Calculated properties

HSEsol run on Nb2GaN [P6_3/mmc, #194], (10-10) face, film 10.8 angstroms in thickness finished: DOS near EF (about ±0.2 eV) = 0.378 states/eV per atom